DFT results

Within PBEsol, Mn6ZnSnC2 [P4/mmm] (+2.4% uniaxial strain along [100]) is found to have a DOS within ~0.2 eV of EF of 0.840 states/eV per atom, a spin polarization ratio near the Fermi energy of -36.30 %, a largest local spin magnetic moment μ_spin of 1.670 μB, an energy relative to the unstrained structure of 7.354 meV/atom and a σ_uniaxial (tensile > 0) of 8.332 GPa.
MnRh6Co [P-6m2, #187] was studied in PBE, where its DOS within ~0.2 eV of EF equals 1.411 states/eV per atom, its spin polarization ratio near the Fermi energy equals -20.61 % and its largest local spin magnetic moment μ_spin equals 3.039 μB.
Cu [Fm-3m] (-1% biaxial strain in the (001) plane) was studied in r2SCAN (remark: doubtful: the differences between the cells may be largely numerical noise or rounding), where its DOS within ~0.2 eV of EF equals 0.280 states/eV per atom.
Ru (at 4 GPa) was studied in PBEsol, where its DOS within ~0.2 eV of EF equals 0.778 states/eV per atom.
TlBiCr2O6 [Pmm2, #25] was studied in r2SCAN, where its DOS within ~0.2 eV of EF equals 0.338 states/eV per atom, its spin polarization ratio near the Fermi energy equals 100 % and its largest local spin magnetic moment μ_spin equals 2.165 μB.
Within PBEsol, Gd2CuO4 [I4/mmm] (remark: doubtful) is found to have a DOS within ~0.2 eV of EF of 0.109 states/eV per atom and a spin polarization ratio near the Fermi energy of 10.22 %.
Within GFN1-xTB (tight binding), PbSi4C3Ge2 [R3m] (at 6 GPa) is found to have a DOS within ~0.2 eV of EF of 0.158 states/eV per atom.
PbGe [F-43m, #216] was studied in PBE, where its DOS within ~0.2 eV of EF equals 0.200 states/eV per atom and its mean Fermi velocity ⟨vF⟩ equals 7.896 10⁵ m/s.
ordered Ga0.5Al0.5P0.5Sb0.5 [R3m, #160] (on the lattice of GaAlAsSb) was studied in PW91 (remark: doubtful), where its DOS within ~0.2 eV of EF equals 0.042 states/eV per atom.
Within LAK, In2S2Te [I4/mmm, #139] is found to have a DOS within ~0.2 eV of EF of 0.773 states/eV per atom.
Within PBEsol, PtCuSn2 [P-3m1, #164] (+2% biaxial strain in the (0001) plane) is found to have a DOS within ~0.2 eV of EF of 0.404 states/eV per atom, a mean Fermi velocity ⟨vF⟩ of 8.703 10⁵ m/s, an energy relative to the unstrained structure of 8.076 meV/atom and a mean biaxial stress (tension positive) of 3.276 GPa.
NaInO2 [P4mm, #99] was studied in SCAN (remark: doubtful), where its DOS within ~0.2 eV of EF equals 0.095 states/eV per atom.
Within PBE, a sheet of ReSSe (on the lattice of VSSe) is found to have a DOS within ~0.2 eV of EF of 0.362 states/eV per atom.
Within r2SCAN, Au2In [P63/mmc, #194] is found to have a DOS within ~0.2 eV of EF of 0.254 states/eV per atom.
Within LAK, BeAl [P-6m2, #187] (at 16 GPa) is found to have a DOS within ~0.2 eV of EF of 0.349 states/eV per atom and a mean Fermi velocity ⟨vF⟩ of 12.54 10⁵ m/s.
Within r2SCAN+rVV10, Hf2Pd [I4/mmm] is found to have a DOS within ~0.2 eV of EF of 0.567 states/eV per atom and a mean Fermi velocity ⟨vF⟩ of 5.095 10⁵ m/s.
Within PW91, SrGa2H2 [P-3m1] (on the lattice of BaGa2H2) is found to have a DOS within ~0.2 eV of EF of 0.044 states/eV per atom.
GaGeSbSe4 [I-4m2, #119] (at 6 GPa) was studied in PBEsol, where its DOS within ~0.2 eV of EF equals 0.279 states/eV per atom.
Sn2S3Se [P3m1] was studied in LDA (remark: doubtful), where its DOS within ~0.2 eV of EF equals 0.216 states/eV per atom.
HFeSe2 [Cmcm] was studied in TPSS, where its DOS within ~0.2 eV of EF equals 0.588 states/eV per atom, its spin polarization ratio near the Fermi energy equals -22.95 % and its largest local spin magnetic moment μ_spin equals 0.482 μB.
PtPdSi2 [Pmn21] (-1.2% uniaxial strain along [100]) was studied in PBE, where its DOS within ~0.2 eV of EF equals 0.249 states/eV per atom, its energy relative to the unstrained structure equals 0.880 meV/atom and its σ_uniaxial (tensile > 0) equals -1.457 GPa.
RuNi [P4/mmm] was studied in revPBE, where its DOS within ~0.2 eV of EF equals 1.456 states/eV per atom and its mean Fermi velocity ⟨vF⟩ equals 3.499 10⁵ m/s.
WTaS2Se2 [P-6m2] was studied in r2SCAN, where its DOS within ~0.2 eV of EF equals 0.423 states/eV per atom.
Within AM05, Ba2HfNbO6 [P4/mmm] (+4.5% shear strain between [001] and [110]) is found to have a DOS within ~0.2 eV of EF of 0.213 states/eV per atom.
TiBiFe2O6 [R3, #146] (at 3 GPa) was studied in PBEsol (remark: not the ground state), where its DOS within ~0.2 eV of EF equals 0.572 states/eV per atom, its spin polarization ratio near the Fermi energy equals -96.55 % and its largest local spin magnetic moment μ_spin equals 3.491 μB.
Within LDA, ordered PbGe0.5Sn0.5 [P3m1, #156] is found to have a DOS within ~0.2 eV of EF of 0.604 states/eV per atom and a mean Fermi velocity ⟨vF⟩ of 5.882 10⁵ m/s.
Within rVV10, MoPtS4 [C2/m, #12] is found to have a DOS within ~0.2 eV of EF of 0.558 states/eV per atom.
V2NbTa2C5 [Cm] (+3.6% shear strain between [100] and [010]) was studied in PBE, where its DOS within ~0.2 eV of EF equals 0.375 states/eV per atom, its energy relative to the unstrained structure equals 10.36 meV/atom and its τ_shear equals 8.668 GPa.
Within WC, IrNiSi [F-43m, #216] is found to have a DOS within ~0.2 eV of EF of 0.811 states/eV per atom and a mean Fermi velocity ⟨vF⟩ of 3.630 10⁵ m/s.
Within r2SCAN, CuCo [R-3m] is found to have a DOS within ~0.2 eV of EF of 0.535 states/eV per atom, a mean Fermi velocity ⟨vF⟩ of 5.279 10⁵ m/s, a spin polarization ratio near the Fermi energy of -50.46 % and a largest local spin magnetic moment μ_spin of 1.871 μB.
Within r2SCAN, a free-standing 2D crystal of TiSnTaSe6 (on the lattice of TiSnTaS6) is found to have a DOS within ~0.2 eV of EF of 0.227 states/eV per atom.
L10 AuCu [P4/mmm, #123] (at 6 GPa) was studied in LDA, where its DOS within ~0.2 eV of EF equals 0.309 states/eV per atom, its mean Fermi velocity ⟨vF⟩ equals 10.76 10⁵ m/s, its Drude plasma energy ħω_p averaged over directions equals 8.250 eV, its Drude ħω_p (ab-plane component) equals 8.236 eV, its free-carrier plasma energy in the c direction equals 8.276 eV and its directionally averaged resistivity–mean free path product equals 8.274 10⁻¹⁶ Ω m².